Ta2S5 (C2/m), free-standing 2D crystal, 1 layer thick by PBE+D3(BJ) → EA 5.6 eV
K2PdO2 (Immm), (010) surface, 7.9 Å film by r²SCAN → EA 1.9 eV